DFT results

Compound	System	Theory	Remark	Result
atomic C adsorbed on Mo(110) precovered with 12.5 CO per nm²	1.12 nm² cell	rev-vdW-DF2	-	d$_{min}$(C–Mo), adsorbate C to surface Mo 1.95 Å
I-transfer step from adsorbed WI$_2$ to the W(110) surface, WI$_2$* → WI* + I*	-	r²SCAN+rVV10//rev-vdW-DF2	the same calculation in rev-vdW-DF2 missed its lab check; a bond is so stretched that an adsorbate may be little more than its pieces; the path may not begin at the reactant's pose	activation energy from the adsorbed reactant 0.41 eV